Calculated properties

## cubic SrTaO$_{3}$, point defect Br$_{i}$
r2SCAN results
remark: with the framework broken
binding energy (BE) of one additional Br atom: -2.41 eV

## ZnAlGeAs$_{3}$ in Cm, No. 8
r2SCAN+rVV10 results
ΔH$_{f}$: -0.3 eV atom⁻¹

## Ti$_{4}$CO in Imma, No. 74
r2SCAN results
remark: the magnetic order is undecided
net magnetic moment μ: 0.1 μB per atom

## Ca$_{2}$MgBi$_{2}$ in Cmc2$_{1}$, No. 36
r2SCAN+rVV10 results
ΔH$_{f}$: -0.9 eV atom⁻¹

## Fe$_{21}$Al$_{2}$B$_{6}$ in Fm$\bar{3}$m, No. 225, point defect B$_{i}$
r2SCAN results
binding energy (BE) of one additional B atom: -0.48 eV
relaxation volume of one B interstitial: 4.6 Å^3
Δμ$_{tot}$ of the cell upon incorporation of a single B atom: 0.42 μ_B

## weberite-type La$_{3}$TaO$_{7}$ in Cmcm, No. 63, point defect Li$_{i}$
the study of a defect (r2SCAN, against HSE06's band edges, with one trapped carrier's self-interaction removed) results
ΔE$_{f}$ of the defect at midgap under optimal growth conditions for its formation: -1.30 eV
midgap interstitial formation energy E$_{form}$ relative to the elemental phase: -1.89 eV

## Hg$_{2}$CdTeSe$_{2}$ in Imm2, No. 44
r2SCAN+rVV10 results
modulus of rigidity: 13 GPa
Young's modulus of elasticity: 36 GPa

## Ti3VAl2N2 in P3m1
r2SCAN results
calculated density: 4.51 g/cm^3
cohesive energy E$_{c}$: 5.62 eV atom⁻¹
DOS at the Fermi level: 0.43 per eV per atom

## SrV$_{3}$O$_{9}$ in C222$_{1}$, No. 20
HSE06 results
calculated minimum direct band gap: 1.57 eV

## CaIrCu in Imma, No. 74, neutral point defect V$_{Ca}$
r2SCAN results
M$_{tot}$(with vacancy) − M$_{tot}$(pristine): -0.75 μ_B

## Pt$_{2}$Bi$_{3}$Se in P$\bar{3}$m1, No. 164
r2SCAN+rVV10 results
cell volume per atom: 25 Å³/atom

## Y$_{2}$Ge in Pnma, No. 62
r2SCAN results
bulk modulus: 67 GPa